Computed values

Compound; Symmetry; Method; Result
triclinic FrAm(SO4)2; P-1; r²SCAN; "electron density-of-states effective mass 18 m_0; CB effective density of states at room temperature 1.8e+21 cm^-3; energy of the next same-spin conduction band above the lowest conduction band 3.39 eV; E_CBM(opposite spin) − E_CBM 2.56 eV; effective mass of holes 9.8 m_0; hole DOS mass m_dh 5.7 m_0"
hexagonal BaRh3B2 (barium rhodium boride); P6/mmm; r²SCAN; atomic volume 14.1 Å3/atom
NaLiTeSe3; P21/m; HSE; calculated energy band gap 1.12 eV
tetragonal Y5ZrAg4 intermetallic; P4/mmm; r²SCAN; calculated energy band gap 0.00 eV